DFT-LDA run on Ag1 Au1 K2 S2 (010) surface (#12), t_film = 12.6 Å finished: EA = 3.03 eV
HSE12s run on MnAl (manganese aluminum) (#221), (110) slab, t_film = 10.3 Å finished: work function Φ = 4.23 eV
HSE run on Au2 Mg1 Zn1 (#71) finished: D(E) averaged from about 0.4 eV below to about 0.4 eV above EF = 0.210 states/eV per atom
HISS+SOC run on Al2 Ru3 Ta1 (110) surface (#123), t_film = 8.7 Å (remark: doubtful: it includes the strain energy of another functional's geometry) finished: specific surface energy = 2.96 J/m^2
PET-OMat-S (machine-learned potential) run on NbW3S6Se2 (Imm2), V substituting for W (next to 6 S), 1 in 6 (remark: doubtful: it includes the strain energy of another functional's geometry) finished: substitution energy E_sub = 0.10 eV
GGA-PBEsol run on Mo1 Ni2, thin (001)-oriented layer, ca. 11 Å thick finished: computed band gap = 0.00 eV
MS-B86bl run on orthorhombic calcium metaplumbate (100) surface, t_film = 5.9 Å (remark: doubtful: it includes the strain energy of another functional's geometry) finished: specific surface energy = 0.77 J/m^2
GGA-PBEsol run on antifluorite dimagnesium silicide (111) surface, t_film = 14.6 Å finished: computed band gap = 0.38 eV; vs lab value: bulk Mg2Si (cubic, Fm-3m): band gap = 0.77 eV
r2SCAN+SOC run on Ni1 Sb3 Zr5 (#193), Co at the Ni position (CoNi), 16.7% Co doping finished: D(E) averaged from about 0.4 eV below to about 0.4 eV above EF = 0.641 states/eV per atom
HISS run on Ga1 Ru2 V2 (001) surface (#63), t_film = 8.3 Å finished: work function Φ = 4.82 eV
GGA-PBEsol run on YTaO₄ (yttrium orthotantalate) (#31), (110) slab, t_film = 9.7 Å (remark: doubtful: the cells may differ in a second way, such as a distortion that only some of them made, so their differences needn't come from the stated change) finished: computed band gap = 3.12 eV; vs lab value: bulk YTaO4 (phase not stated): optical gap = 5.1 eV (absorbance spectrum)
HSE run on zinc-blende indium monophosphide (#216), Hf at the In position (HfIn), substituted fraction x = 1/16 (remark: doubtful: the moment doesn't fit the electron count, so bands are partly filled on this k-mesh) finished: computed widest band gap in the vicinity of the Fermi level = 1.611 eV, computed HOMO-LUMO energy gap ΔEHL = 0.000 eV, total spin magnetic moment of the cell = 0.750 Bohr magnetons, maximum spin magnetic moment on a single atom = 0.313 Bohr magnetons; vs lab value: undoped InP (cubic (-43m), F-43m): band gap = 1.35 eV